short-circuited RuAl/BaTiO<sub>3</sub>/RuAl (001) heterostructure with Ru-terminated RuAl and with BaTiO<sub>3</sub> in the tetragonal P4mm phase, 16 cation planes thick, ending in TiO2 below and BaO above, CsCl-type RuAl strained to fit the film, abrupt single-domain model, polarized away from the top interface, planes counted from the interface that the polarization points away from by r2SCAN+rVV10 (remark: not checked against measurements; the electrode is strained by up to 5.9%) → polar cation–anion off-centring along the film normal in cation layer 13 0.11 Å, polar cation–anion off-centring along the film normal in cation layer 14 0.13 Å, polar cation–anion off-centring along the film normal in cation layer 15 0.11 Å, polar cation–anion off-centring along the film normal in cation layer 16 0.14 Å
short-circuited NiAl/BaTiO<sub>3</sub>/NiAl (001) heterostructure with Ni-terminated NiAl and with BaTiO<sub>3</sub> in the tetragonal P4mm phase, 16 cation planes thick, ending in TiO2 below and BaO above, CsCl-type NiAl strained to fit the film, abrupt single-domain model, polarized toward the top interface, planes counted from the interface that the polarization points away from by r2SCAN+rVV10 (remark: not checked against measurements) → polar cation–anion off-centring along the film normal in cation layer 13 0.14 Å, polar cation–anion off-centring along the film normal in cation layer 14 0.13 Å, polar cation–anion off-centring along the film normal in cation layer 15 0.14 Å, polar cation–anion off-centring along the film normal in cation layer 16 0.12 Å
short-circuited SrRuO<sub>3</sub>/BaTiO<sub>3</sub>/SrRuO<sub>3</sub> (001) capacitor with a tetragonal P4mm film and SrO-terminated electrodes, 25 cation planes thick, ending in TiO2, cubic perovskite SrRuO3 strained to fit the film, abrupt single-domain model, planes counted from the interface that the polarization points away from by r2SCAN+rVV10 (remark: not checked against measurements) → polar cation–anion off-centring along the film normal in cation layer 13 0.11 Å, polar cation–anion off-centring along the film normal in cation layer 14 0.09 Å, polar cation–anion off-centring along the film normal in cation layer 15 0.11 Å, polar cation–anion off-centring along the film normal in cation layer 16 0.09 Å, polar cation–anion off-centring along the film normal in cation layer 17 0.11 Å, polar cation–anion off-centring along the film normal in cation layer 18 0.09 Å
a shorted capacitor of tetragonal (P4mm) PbTiO3 (001) between Pt(001) electrodes, 17 cation planes thick, ending in PbO, fcc Pt strained to fit the film, abrupt single-domain model, with Sr in place of all the outermost cations at its top interface, polarized away from the top interface, planes counted from the interface that the polarization points away from by r2SCAN+rVV10 (remark: not checked against measurements) → polar cation–anion off-centring along the film normal in cation layer 13 0.41 Å, polar cation–anion off-centring along the film normal in cation layer 14 0.31 Å, polar cation–anion off-centring along the film normal in cation layer 15 0.42 Å, polar cation–anion off-centring along the film normal in cation layer 16 0.31 Å, polar cation–anion off-centring along the film normal in cation layer 17 0.43 Å
a shorted capacitor of tetragonal (P4mm) PbTiO3 (001) between SrO-ended SrRuO3(001) electrodes, 17 cation planes thick, ending in TiO2, cubic perovskite SrRuO3 strained to fit the film, abrupt single-domain model, with Hf in place of all the outermost cations at its top interface, polarized toward the top interface, planes counted from the interface that the polarization points away from by r2SCAN+rVV10 (remark: not checked against measurements) → polar cation–anion off-centring along the film normal in cation layer 13 0.22 Å, polar cation–anion off-centring along the film normal in cation layer 14 0.26 Å, polar cation–anion off-centring along the film normal in cation layer 15 0.22 Å, polar cation–anion off-centring along the film normal in cation layer 16 0.24 Å, polar cation–anion off-centring along the film normal in cation layer 17 0.38 Å
PbTiO<sub>3</sub>(001) thin-film capacitor (polar tetragonal P4mm phase) with TiN(001) electrodes at zero bias (short circuit), 16 cation planes thick, ending in TiO2 below and PbO above, rock-salt TiN strained to fit the film, abrupt single-domain model, polarized away from the top interface, planes counted from the interface that the polarization points away from by r2SCAN+rVV10 (remark: not checked against measurements; the electrode is strained by up to 8.1%) → polar cation–anion off-centring along the film normal in cation layer 13 0.31 Å, polar cation–anion off-centring along the film normal in cation layer 14 0.21 Å, polar cation–anion off-centring along the film normal in cation layer 15 0.23 Å, polar cation–anion off-centring along the film normal in cation layer 16 0.09 Å
a shorted capacitor of tetragonal (P4mm) KNbO3 (001) between Pt(001) electrodes, 17 cation planes thick, ending in KO, fcc Pt strained to fit the film, abrupt single-domain model, planes counted from the interface that the polarization points away from by r2SCAN+rVV10 (remark: not checked against measurements) → polar cation–anion off-centring along the film normal in cation layer 13 0.06 Å, polar cation–anion off-centring along the film normal in cation layer 14 0.11 Å, polar cation–anion off-centring along the film normal in cation layer 15 0.05 Å, polar cation–anion off-centring along the film normal in cation layer 16 0.13 Å, polar cation–anion off-centring along the film normal in cation layer 17 -0.19 Å
short-circuited Cr(001)/BaTiO<sub>3</sub>(001)/Cr(001) capacitor with a tetragonal P4mm film, 16 cation planes thick, ending in TiO2 below and BaO above, bcc Cr strained to fit the film, single domain, polarized away from the top interface, reached by spontaneous reversal from the opposite polarity, planes counted from the interface that the polarization points away from by r2SCAN+rVV10 (remark: not checked against measurements) → polar cation–anion off-centring along the film normal in cation layer 13 0.11 Å, polar cation–anion off-centring along the film normal in cation layer 14 0.12 Å, polar cation–anion off-centring along the film normal in cation layer 15 0.10 Å, polar cation–anion off-centring along the film normal in cation layer 16 0.08 Å
short-circuited CoAl/KNbO<sub>3</sub>/CoAl (001) heterostructure with Co-terminated CoAl and with KNbO<sub>3</sub> in the tetragonal P4mm phase, 17-cation-layer film, NbO<sub>2</sub> termination, CsCl-structured CoAl strained to the film lattice, abrupt monodomain model, polarization pointing from the first layer to the last by r2SCAN+rVV10 (remark: not checked against measurements) → polar cation–anion off-centring along the film normal in cation layer 13 0.10 Å, polar cation–anion off-centring along the film normal in cation layer 14 0.05 Å, polar cation–anion off-centring along the film normal in cation layer 15 0.09 Å, polar cation–anion off-centring along the film normal in cation layer 16 0.04 Å, polar cation–anion off-centring along the film normal in cation layer 17 0.11 Å
short-circuited Pd(001)/PbTiO<sub>3</sub>(001)/Pd(001) capacitor with a tetragonal P4mm film, 16 cation planes thick, ending in TiO2 below and PbO above, fcc Pd strained to fit the film, abrupt single-domain model, polarized toward the top interface, planes counted from the interface that the polarization points away from by r2SCAN+rVV10 (remark: not checked against measurements) → polar cation–anion off-centring along the film normal in cation layer 13 0.31 Å, polar cation–anion off-centring along the film normal in cation layer 14 0.43 Å, polar cation–anion off-centring along the film normal in cation layer 15 0.32 Å, polar cation–anion off-centring along the film normal in cation layer 16 0.43 Å